a single Si adatom on Ir(100)
functional: r²SCAN+rVV10
shortest interatomic distance to Ir at the equilibrium adsorption site (lowest in energy): 2.38 angstrom
h_ad at the global-minimum site (zero at the clean surface's outermost atom): 1.41 angstrom
Bader charge at the preferred adsorption site: 1.04 e
absolute Hirshfeld spin moment of the adatom at its most stable site: 0.00 Bohr magnetons